Simulation summary

r2SCAN+U+rVV10 gives nickel(IV) oxide (R-3m, no. 166) a density ρ of 5.17 g/cm3 and an E_hull (compound itself excluded from the hull) of 156 meV per atom. DFT-r2SCAN gives BaBe₂WN₄ (P31c, no. 159) a density ρ of 5.94 g/cm3, an E_hull (compound itself excluded from the hull) of -31 meV per atom and a cohesive energy of 5.65 eV atom⁻¹. DFT-r2SCAN gives ScRe₃N₆ (P6₃22, no. 182) a volume per atom of 11.3 Å^3/atom. DFT-r2SCAN gives HfTa₃PbB₄ (Cmcm, no. 63) a Wulff shape elongation of 1.21, a flatness of the crystal's equilibrium form of 11.61, a Wulff area fraction of the main facet family of 87 %, an average surface energy of the equilibrium crystal shape of 0.49 J/m² and a sphericity of the equilibrium crystal shape of 0.39. DFT-r2SCAN gives Cs₄Na₂La₂H₃F₉ (Pm-3m, no. 221) a formation enthalpy of -2.73 eV atom⁻¹. DFT-r2SCAN predicts that Ba₂Sc₄Os₂SnGe (P4/nmm, no. 129) has a rigidity modulus of 28 GPa and a Young's modulus E of 72 GPa. DFT-r2SCAN gives an YMg₅(013) slab (P2₁/m, no. 11) an E_vac − E_F of 3.64 eV. r2SCAN+U predicts that Ni₄GeO₆ (P-3m1, no. 164) has a calculated smallest direct gap of 3.22 eV. r2SCAN+rVV10 predicts that the (210) surface of Y8MgCd3Se16 (P-4m2) has an E_surf of 0.75 J/m². DFT-r2SCAN predicts that LuY2PtC (Cmcm) (remark: the magnetic order is undecided) has a magnetization M of 0.06 μB per atom. HSEsol gives EuHg₇Zn₈Se₈S₈ (R3m, no. 160) a magnetization M of 0.22 μB per atom. DFT-HSE06 predicts that BaSr₂ONF (Pnma, no. 62) has a calculated band gap E_g of 2.57 eV.